DFT results

MoC(10−11) (tungsten carbide structure) with a W(110) overlayer by r²SCAN+rVV10 -> work of separation 4.72 J/m², work of adhesion (at most twice the metal's surface energy) 4.72 J/m², contact angle 78.0 degrees, spacing 2.16 Å
FeCo(110) contact on BeTe(110) by r²SCAN+rVV10 with HSE06 band edges (remark: this method failed a lab check: a barrier's change between two metals on one substrate) -> electron barrier 1.08 eV, hole barrier 1.30 eV
Mg2ZnSeS2 (Cmc21) by HSE06 with spin-orbit coupling where it matters, over all directions -> electron effective mass 0.23 electron masses
TaC(110) (rock salt structure) with an Os(0001) overlayer by r²SCAN+rVV10 -> contact angle 63.2 degrees, spacing 2.09 Å
RhTiAs (Pnma, #62) by r2SCAN -> shear modulus 82 GPa, Young's modulus 216 GPa
1L-MoO3/1L-PtO2 by HSE06 with r²SCAN's spin-orbit shift -> calculated lower sheet's gap 3.43 eV, calculated upper sheet's gap 3.04 eV
GaAs–ZnTe0.25Se0.75 heterointerface, pseudomorphic on GaAs(110) by HSE06 + SOC -> hole barrier from the first layer into the second 0.480 eV, calculated first layer's gap 1.30 eV, calculated second layer's gap 1.95 eV
cubic ZnS(110)/SrTiO3(100) heterojunction, fit 3 by r²SCAN+rVV10 with HSE06 band edges -> valence offset (film less substrate) 1.69 eV, conduction offset (film less substrate) 1.76 eV
P4/nmm BiOCl(001) on I-42d MgGeP2(001), fit 2 by r²SCAN+rVV10 -> work of separation 0.582 J/m², shortest distance across 2.50 Å, interface dipole 0.354 eV
ScAl3(100) contact on ZnF2(110) by r²SCAN+rVV10 with HSE06 band edges (remark: this method failed a lab check: a barrier's change between two metals on one substrate) -> electron barrier 1.18 eV, hole barrier 4.97 eV
Pm-3m HoRh(110) on Fm-3m CaS(100) by r²SCAN+rVV10 with HSE06 band edges (remark: this method failed a lab check: a barrier's change between two metals on one substrate; 4f levels left out) -> electron barrier 0.227 eV, hole barrier 3.17 eV
MgF2(110) on an YF3(010) substrate by r²SCAN+rVV10 -> work of separation 0.877 J/m², shortest distance across 1.92 Å, interface dipole 1.09 eV
Cr5B3(112) on a Li3As(0001) substrate by r²SCAN+rVV10 -> shortest distance across 2.11 Å, interface dipole 2.00 eV
TaAlO4 (Pbcn, #60), face: (0 1 0) by r2SCAN -> surface energy of the lowest termination of (010) 1.40 J/m²
InZn2Mg2NS4 (Pca21, #29), (010) surface by r2SCAN -> ionization energy 6.7 eV
Pb(110) on a monoclinic HfO2(10-1) substrate by r²SCAN+rVV10 -> shortest distance across 2.54 Å, interface dipole 0.140 eV